Computed values

Calculations on TaO(AsO4) (space group P21/c) with r²SCAN yield a theoretical density of 5.31 g cm⁻³, an energy above the convex hull of competing phases of -58 meV atom⁻¹ and an atomisation energy per atom of 5.80 eV per atom.

With r2SCAN+rVV10, we obtain for schafarzikite-type zinc antimonite a theoretical density of 5.82 g cm⁻³ and an atomisation energy per atom of 4.19 eV per atom.

With PBEsol, we obtain for La$_2$ReC$_2$ (space group Pnma, No. 62) a net magnetic moment μ of 0.00 μ_B/atom.

Calculations on Cu$_2$MnHfS$_4$ (space group Pm, No. 6) with r2SCAN+rVV10 yield a theoretical density of 5.72 g cm⁻³, an energy above the convex hull of competing phases of 13 meV atom⁻¹ and an atomisation energy per atom of 4.87 eV per atom.